DFT results

1. glassy InGaZnO4, O atom (bonded to 2 Ga and 1 Zn; to 1 In, 1 Ga and 1 Zn without the defect; 3.59 Å from the defect) at an O vacancy (charge 0; the missing O was bonded to 1 In and 2 Ga; nearest metals Ga at 1.9 Å, In at 2.2 Å, Ga at 3.0 Å, In at 3.0 Å and Zn at 3.5 Å): LAK on r²SCAN geometries (remark: such values missed their lab check; a learned potential made the glass; includes a lasting rearrangement of the glass) nuclear quadrupole coupling constant C_Q of ¹⁷O 5.05 MHz
2. amorphous Ga-Zn mixed oxide with a molar Ga-to-Zn ratio of 1:5, Zn atom (bonded to 4 O; 2.11 Å from the defect) at an O vacancy (charge +2; the missing O was bonded to 4 Zn; nearest metals Zn at 2.1 Å, Zn at 2.3 Å, Zn at 2.3 Å, Zn at 2.4 Å and Zn at 2.9 Å): r²SCAN (remark: not checked against measurements; a learned potential made the glass; without the cell's charged background, about 0.2 eV higher per unit of positive charge; with the core hole its sign may differ) initial-state Zn 1s core-level binding energy shift relative to the Zn average in the defect-free film 0.80 eV, initial-state ΔBE(Zn 1s) vs. the same atom without the defect 0.53 eV
3. amorphous Al2O3 with 7.2 OH per nm², reaction [C6H6N]* + Mo(PhEt)2 → [C6H6N]Mo(PhEt)* + PhEt (Mo(PhEt)2 = bis(ethylbenzene)molybdenum) at a full inhibitor layer of aniline (bound by aniline + OH* → C6H6N* + H2O; 4.5 per nm²), 1.11 nm² cell, gas at 10 Pa: transition-state theory on rev-vdW-DF2//r²SCAN+rVV10 (remark: not checked against measurements; crowded by its periodic images; from a constrained structure, not a true saddle; one patch of a glass that a learned potential made; the slab has a lower form; with estimated vibrations) lg(r_net / s⁻¹) per site, competing pathways excluded, T = 150 °C -46.5, lg(r_net / s⁻¹) per site, competing pathways excluded, T = 250 °C -38.1, lg(r_net / s⁻¹) per site, competing pathways excluded, T = 350 °C -32.3
4. a-TiO2 slab with 4.1 surface OH per nm², reaction O-H* + MoCl5 → O-MoCl4* + HCl at a full inhibitor layer of trimethoxy(propyl)silane (bound by Si(nPr)(OMe)3 + H* → SiC5H13O2* + CH4O; 2.0 per nm²), cell footprint 1.46 nm²: rev-vdW-DF2//r²SCAN+rVV10 (remark: not checked against measurements; from a constrained structure, not a true saddle; one patch of a glass that a learned potential made) transition-state energy referenced to the reactants at infinite separation 0.07 eV, activation barrier from the adsorbed state 0.76 eV, shift of the transition-state energy by the inhibitor, inhibited less uninhibited surface, each at its best site 0.78 eV
5. LaNiSn in Pnma, r2SCAN structure, axes b < c < a: HSE06 + Boltzmann transport with a constant relaxation time (remark: the same calculation in r2SCAN missed its lab check on Hall coefficients for a constant mean free path) ordinary low-field Hall coefficient R_H for B ∥ a at 295 K (negative for electrons) 7.08 ×10⁻¹⁰ m³/C, ordinary R_H at 295 K (H ∥ b, low-field limit, negative if electron-like) 5.46 ×10⁻¹⁰ m³/C, normal Hall coefficient at 295 K in a weak magnetic field parallel to c (negative for n-type conduction) 0.778 ×10⁻¹⁰ m³/C, directionally averaged low-field Hall coefficient R_0 at T = 295 K 4.44 ×10⁻¹⁰ m³/C
6. H-covered 4H-SiC(0001) with bilayer steps, apart from the reacting sites, reaction CH3Cl(g) → CH3* + Cl* (dissociative adsorption; CH3 goes to the C atom and Cl to the Si atom) at an atom of a step's edge and a top atom bonded to it (bare C and bare Si), cell cross-section 2.62 nm² parallel to the surface: HSE06-D3(BJ)//r²SCAN+rVV10 (remark: r2SCAN+rVV10 missed its lab check on barriers) activation energy from the adsorbed state 1.04 eV, apparent barrier referenced to separated reactants 0.15 eV, reverse barrier 4.02 eV
7. macedonite (PTO), aluminum dopant on a titanium site (AlTi): r²SCAN (remark: this charge state isn't settled) aluminum Bader net charge at a total defect charge of +1 2.59 e
8. regular Si-Si bond near the Si(001)/SiO2 interface (nitrided SiO2), 1.2 Å into the Si from interface 1, total charge 0, reaction: Si-Si + H2O → Si-OH + H-Si: r²SCAN + harmonic transition-state theory (remark: one path at one site in one model; only H's modes are counted; no tunnelling; not checked against measurements) KIE (k_H/k_D) of the forward reaction at 125 °C 5.3, KIE (k_H/k_D) of the forward reaction at 400 °C 2.8, reverse-rate isotope ratio, H over D, at T = 125 °C 2.0, reverse-rate isotope ratio, H over D, at T = 400 °C 1.7
9. amorphous In-Ga-Zn oxide (In:Ga:Zn = 5:1:3), In atom (bonded to 5 O; to 6 O without the defect; 3.76 Å from the defect) at an O vacancy (charge +2; the missing O was bonded to 1 Ga and 2 Zn; nearest metals Zn at 2.4 Å, Ga at 2.5 Å, Zn at 2.7 Å, Zn at 3.0 Å and Zn at 3.4 Å): HSE06 on r²SCAN geometries (remark: such values missed their lab check, which had only other elements; a learned potential made the glass; includes a lasting rearrangement of the glass) ¹¹⁵In quadrupole coupling C_Q (eQV_zz/h) 332 MHz
10. first intermediate in the aqueous cleavage of the Si-O bond of SiH3-OSiH3 (a cluster model of hydrogen silsesquioxane) by HF with H3O⁺, 3 further explicit waters, etchant at 1 mol/L, its parts already together, associative path; at this point: adduct: B3LYP-D4/C-PCM Si–O_LG distance (LG: leaving group) 1.831 angstrom, internuclear separation R(Si–F) of the new bond 1.893 angstrom, angle between the newly formed bond and the leaving-group bond 179 degrees
11. monoclinic HfO2, space group P21/c, with Al on 6.25% and P on 6.25% of cation sites, fully relaxed Hf28Al2P2O64 supercell, one special quasi-random structure: GGA-PBEsol (remark: not checked against measurements) pseudocubic short-axis length 5.111 angstrom, intermediate-length cell edge in the pseudocubic setting 5.132 angstrom, length of the longest pseudocubic cell edge 5.304 angstrom
12. gaseous WF5(SMe), name: pentafluoro(methanethiolato)tungsten: B2GP-PLYP-D3(BJ)//ωB97X-D3(BJ) (remark: not checked against measurements) vertical IP 10.38 eV, IE_ad 9.44 eV, VEA 2.48 eV, adiabatic electron affinity E_ea 3.00 eV, negative-ion vertical detachment energy 3.32 eV
13. hcp Ru(11-20) roughened by a two-layer-high mound of about one monolayer of its own atoms, lateral cell area of 80 Å²: r²SCAN + Boltzmann transport (remark: this method missed its lab check) 1 - p (0 for a specular surface) 0.808, surface-scattering contribution to the resistivity–thickness product per surface, thick-film limit, averaged over current directions 6.22 μΩ cm nm, resistivity increase due to surface scattering times film thickness, per surface, for thick films carrying current along [0001] 3.64 μΩ cm nm, resistivity increase due to surface scattering times film thickness, per surface, for thick films carrying current along [1-100] 8.81 μΩ cm nm
14. Pca2₁ ZrO2 with 6.25% Sc on cation sites, compensated by vacancies on 1.56% of O sites, (111) film, ε_xx = ε_yy = +2%, single SQS cell (Zr30Sc2O63): r²SCAN+rVV10 (remark: not checked against measurements) a-axis lattice constant 5.303 angstrom, unit-cell parameter b 5.096 angstrom, unit-cell parameter c 5.130 angstrom
15. the gas-phase dissociative electron attachment e⁻ + CHCl2Br → CCl2Br⁻ + H: B2GP-PLYP-D3(BJ)//ωB97X-D3(BJ) (remark: not checked against measurements) 0 K thermochemical limit for the reaction 1.81 eV
16. H absorbed interstitially just under the (111) surface of Ir, 1.7 H nm⁻², minimum-energy site for 2.15 Å ≤ depth ≤ 4.3 Å: RPBE on rescaled rev-vdW-DF2 geometries (remark: the same calculation in rev-vdW-DF2 missed its lab check on pure metals) ΔE_abs for ½ H2(g) → H(abs) (exothermic negative) 1.11 eV, energy relative to the adsorbed state H* 1.47 eV
17. bimolecular gas-phase exchange MoOF4 + AlH3 → MoH(O)F3 + AlH2F: PW6B95-D3(BJ)//ωB97X-D3(BJ) (remark: not checked against measurements) enthalpy of reaction at 298 K -76.7 kJ mol⁻¹
18. the gas-phase dissociative ionization e⁻ + SeF → Se + F⁺ + 2 e⁻: CCSD(T)//ωB97X-D3(BJ) (remark: not checked against measurements) 0 K thermochemical limit for the reaction 20.68 eV
19. the reaction SiH2* → SiH* + H* on Co/Si-terminated CoSi(100) precovered with 12.8 Si per nm², 1.17 nm² cell: rev-vdW-DF2 (remark: the surface itself rearranges) r(Si···H) of the scissile bond in the transition structure 2.17 angstrom, magnitude of the imaginary frequency at the transition state in the rigid-slab approximation 369 cm⁻¹, net atomic Bader charges summed over the adsorbate in the transition state -0.50 e, E_ZPE(TS) − E_ZPE(IS) -0.10 eV
20. bare C54-TiSi2(001), Ga atom (bonded to 3 C, and to Si and Ti of the surface) of intact adsorbed GaEt3, coverage 0.64 per nm²: r²SCAN ΔSCF on r²SCAN+rVV10 geometries (remark: its lab check passed, but had no case like this; the thin slab distorts; the surface is metastable, as it has a lower form; its calibration, in a metal, may not carry over; at best metastable, as a reacted form is lower) gallium 2p3/2 electron binding energy below the Fermi level after calibration against a single experimental peak 1116.15 eV
21. SnCl4⁻ + H2O⁺ ion-pair channel of gas-phase SnCl4(OH2) under electron impact: B2GP-PLYP-D3(BJ)//ωB97X-D3(BJ) (remark: not checked against measurements) 0 K thermochemical limit for the reaction 10.27 eV
22. gas-phase reaction WO2F2 + SiH4 → WO2HF + SiH3F: CCSD(T)//PBE0-D3(BJ) (remark: not checked against measurements) one-step barrier height in enthalpy at 298 K with respect to the free reactants 63.1 kJ mol⁻¹
23. gaseous GaHMe, name: hydrido(methyl)gallium: ωB97M-V//ωB97X-D3(BJ) proportion of Ga 4p character in the extra electron's orbital in the optimised anion structure 46 %, proportion of Ga 4s character in the extra electron's orbital in the optimised anion structure 28 %, proportion of H 1s character in the extra electron's orbital in the optimised anion structure 11 %, proportion of C 2p character in the extra electron's orbital in the optimised anion structure 10 %, share of the attached electron's orbital in the relaxed anion not accounted for by the isolated atoms' occupied shells 4 %, r_rms of the extra electron's orbital in the relaxed anion 2.1 angstrom
24. C2H5_ad → C2H4_ad + H_ad on RhSi(011) (MnP-type, Si-terminated, axes b < a < c): harmonic transition-state theory on optB88-vdW//rev-vdW-DF2 (remark: the same calculation in rev-vdW-DF2 missed its lab check on barriers) 200 °C forward rate constant, log10(k/s⁻¹) -1.1, 300 °C forward rate constant, log10(k/s⁻¹) 1.2, 400 °C forward rate constant, log10(k/s⁻¹) 2.9, log10 of the backward rate constant in site⁻¹ s⁻¹ at 300 °C and unit coverages 6.1